amorphous InGaZnO4 (cooled at 3 K/ps), metal with a share of the trapped electrons at an O vacancy holding one H (charge -1; with two electrons trapped on metals) | r2SCAN ΔSCF (remark: not checked against measurements; a learned potential made the glass; without the cell's charged background, about 0.2 eV higher per unit of positive charge; most sites may ionize in a larger cell; most sites are probably less stable than at charge +1) | core-level Zn 2p binding-energy shift (relative to its element's mean in the defect-free film, mean over 6 sites where that is Zn) -0.14 eV | core-level Zn 2p binding-energy shift (relative to its element's mean in the defect-free film, lowest of 6 sites where that is Zn) -0.42 eV | core-level Zn 2p binding-energy shift (relative to its element's mean in the defect-free film, highest of 6 sites where that is Zn) 0.09 eV